Calculated properties

Crystal	System	Method	Remark	Result
T-phase (P42/nmc) Hf0.5Zr0.5O2 (100) film with 8 layers of metal ions and vacuum on both sides	Miller indices referred to a 3.6 × 3.6 × 5.2 Å cell, alternating Hf and Zr planes, 3 H2O adsorbed per 37 Å² cell on each surface	one-shot HSE06 on r2SCAN+rVV10 orbitals and geometries	not checked against measurements; it may have no barrier to the lower form; only metastable	excess energy over the bulk monoclinic (P21/c) polymorph and free H2O molecules at 0 K 72.8 meV per cation
T-phase (P42/nmc) HfO2 (101) film with 2 layers of metal ions and vacuum on both sides	planes indexed using lattice constants 3.6, 3.6, 5.2 Å, after adsorption of 4 H2O on each face of the 45 Å² cell	PBEsol on r2SCAN+rVV10 geometries	not checked against measurements; it may have no barrier to the lower form; only metastable	excess energy over the bulk monoclinic (P21/c) polymorph and free H2O molecules at 0 K -123.2 meV per cation
T-phase (P42/nmc) ZrO2 (110) film with 6 layers of metal ions and vacuum on both sides	planes indexed using lattice constants 3.6, 3.6, 5.2 Å, after adsorption of 2 H2O on each face of the 26 Å² cell	PBEsol on r2SCAN+rVV10 geometries	not checked against measurements	excess energy over the bulk monoclinic (P21/c) polymorph and free H2O molecules at 0 K -1.8 meV per cation; E(parent bulk) − E(monoclinic P21/c bulk) 78.7 meV per cation